MoO2Cl2 adsorbed on a full inhibitor layer of (dimethylamino)trimethylsilane (bound by SiMe3(NMe2) → SiC3H9* + C2H6N*; 1.3 per nm²), less one molecule per cell, on bare (001) face of TiSi2 in the C54 structure (Strukturbericht notation) (1.57 nm² supercell, gas pressure 10 Pa) was studied in transition-state theory on r²SCAN+rVV10 (remark: not checked against measurements; the slab has a lower form; with estimated vibrations), where its base-10 logarithm of the equilibrium fractional coverage of the intact adsorbate at 400 °C, without reactions equals 0.0.
An O atom (bonded to 2 In and 1 Ga; to 3 In and 1 Ga without the defect; 2.23 Å from the defect) at an O vacancy (charge +2; the missing O was bonded to 4 In; nearest metals In at 2.1 Å, In at 2.2 Å, In at 2.6 Å, In at 2.9 Å and In at 3.5 Å) in amorphous In-Ga-Zn oxide (In:Ga:Zn = 2:1:1) was studied in HSE06 on r²SCAN geometries (remark: such values missed their lab check; a learned potential made the glass), where its ¹⁷O quadrupole coupling constant (C_Q) equals 5.58 MHz.